| Compound | Space group | Method | Occupation n_5d per La atom | Centroid of the occupied La 5d PDOS (E_F = 0) [eV] | Occupation n_4f per La atom | Centroid of the occupied La 4f PDOS (E_F = 0) [eV] | Occupation n_3d per Zn atom | Centroid of the occupied Zn 3d PDOS (E_F = 0) [eV] |
|---|---|---|---|---|---|---|---|---|
| La4Zn7Ge6 | C2/m | r²SCAN | 2.4 | -2.61 | 0.2 | -1.77 | 9.9 | -7.66 |